With r²SCAN+rVV10, we obtain for CsMgPS4 in P21/m an electron effective mass along b of 0.45 m₀, an effective mass of electrons at an angle of 16° to [10−1] of 0.73 m₀ and an effective mass of electrons at an angle of 8° to [101] of 1.6 m₀. With r²SCAN, we obtain for BaSrB2O5 in P21/c an electron effective mass at 13° from the a axis of 0.47 m₀, an electron effective mass along b of 0.53 m₀ and a m_e* (13° from c*) of 0.55 m₀. Calculations on AgF6NiSc in P-31c with r²SCAN+U yield an in-plane (ab) electron effective mass of 0.62 m₀ and a m_e*[001] of 0.61 m₀. Calculations on O3SbTl in P6322 with r²SCAN+rVV10 yield an in-plane (ab) electron effective mass of 2.6 m₀ and a m_e*[001] of 0.96 m₀. Calculations on AuScTe2 in P-421m with r²SCAN+rVV10 yield an in-plane (ab) electron effective mass of 0.38 m₀ and a m_e*[001] of 1.2 m₀. With r²SCAN, we obtain for Hf2N2O in P1 an effective mass of electrons at an angle of 14° to [10−1] of 0.60 m₀, a m_e* at 14° from the (010) plane normal of 0.69 m₀ and an effective mass of electrons at an angle of 9° to [101] of 0.83 m₀. Calculations on BiO3Sb in Pnnm with r²SCAN+rVV10 yield a m_e*[001] of 0.51 m₀, a conduction-band effective mass along a of 0.69 m₀ and an electron effective mass along b of 0.99 m₀. With r²SCAN, we obtain for H5Li7N4 in Pna21 an electron effective mass along b of 0.54 m₀, a conduction-band effective mass along a of 0.55 m₀ and a m_e*[001] of 0.58 m₀. Calculations on I4K2Pb in Cmmm with r²SCAN+rVV10 yield a m_e*[001] of 0.27 m₀, a conduction-band effective mass along a of 2.4 m₀ and an electron effective mass along b of 3.3 m₀. With r²SCAN+rVV10, we obtain for CsRb2SrCl5 in Immm a conduction-band effective mass along a of 0.46 m₀, a m_e*[001] of 0.47 m₀ and an electron effective mass along b of 0.50 m₀. With r²SCAN, we obtain for In2O6W in P42/mnm an in-plane (ab) electron effective mass of 0.98 m₀ and a m_e*[001] of 0.39 m₀. Calculations on Sr2YBiO6 in C2/m with r²SCAN yield an electron effective mass along b of 0.51 m₀, an electron effective mass at 3° from the normal to the bc plane of 0.55 m₀ and an electron effective mass at 3° from the c axis of 0.59 m₀.